Simulation summary

InPd2Pt (P4/mmm) by rMS-RPBEl -> ΔEf -0.42 eV/atom
ZnLiKS2 (I-4m2) by PET-MAD-S 1.6 (machine-learned potential) -> ΔEf -1.35 eV/atom
Sn2Ru (I4/mcm) by r2SCAN+SOC -> ΔEf -0.09 eV/atom
AlInPSb (P3m1) by PBEsol+D3(BJ) -> ΔEf -0.06 eV/atom
C10H8ClNO2S (P-1) by LDA (remark: doubtful: it includes the strain energy of another functional's geometry) -> ΔEf -0.13 eV/atom
GaInSc2N4 (Imm2) by PET-OMat-S (machine-learned potential) -> ΔEf -0.91 eV/atom
MnFe (R-3m) by RPA@PBEsol (remark: doubtful: it includes the strain energy of another functional's geometry) -> ΔEf 0.17 eV/atom
VCo2 (Immm) by PET-OMat-S (machine-learned potential) -> ΔEf -0.07 eV/atom
Ni2La3N6 (I4/mmm) by LDA (remark: not the ground state; doubtful: it includes the strain energy of another functional's geometry) -> ΔEf -0.58 eV/atom
RhCaF6 (R-3) by optPBE-vdW (remark: doubtful: it includes the strain energy of another functional's geometry) -> ΔEf -2.59 eV/atom
Y5AuIn4 (P4/mmm) by OFR2 (remark: doubtful: it includes the strain energy of another functional's geometry) -> ΔEf -0.63 eV/atom
VPO5 (P4/nmm), started as P4/n by BEEF-vdW -> ΔEf -2.26 eV/atom; vs experiment: VPO5 (phase not stated): formation enthalpy -1658.5 kJ/mol (298 K)
Mn4MgSeTe4 (R3m) by LDA (remark: doubtful: it includes the strain energy of another functional's geometry) -> ΔEf 0.17 eV/atom
ordered Sn3.5Si0.5Pb3 (R3m) by PET-MAD-S 1.6 (machine-learned potential) -> ΔEf 0.16 eV/atom
AgAu8 (I4/mmm) by SevenNet-l3i5 (machine-learned potential) -> ΔEf -0.01 eV/atom
AlInO3 (Pm-3m) by HSE06 (remark: doubtful: it includes the strain energy of another functional's geometry) -> ΔEf -1.91 eV/atom